Computed values

formula; symmetry; case; method; remark; result
beta-Si3N4; P63/m; interstitial H next to interstitial H, charge 0, C3h symmetry, atom: the other of the defect's two H, with 1 H as neighbours; r2SCAN; -; "largest eigenvalue of the on-site force-constant matrix (all other atoms held fixed) 37.0 eV/Å²; on-site force constant along the intermediate principal axis (all other atoms fixed) 1.24 eV/Å²; minimum principal value of the onsite force-constant tensor Φii (all other atoms clamped) 1.22 eV/Å²; harmonic zero-point energy difference (H minus D) 59 meV"
4H-SiC; P63mc; C_Si–C_Si center, 4H polytype, charge +2, C1 symmetry, atom: the defect's C with the longer distance to its nearest C, with 3 C as neighbours; r2SCAN; "the structure may be metastable in r2SCAN; the structure changed as it relaxed; further local modes may be missing"; "largest eigenvalue of the on-site force-constant matrix (all other atoms held fixed) 30.6 eV/Å²; on-site force constant along the intermediate principal axis (all other atoms fixed) 30.1 eV/Å²; minimum principal value of the onsite force-constant tensor Φii (all other atoms clamped) 19.1 eV/Å²"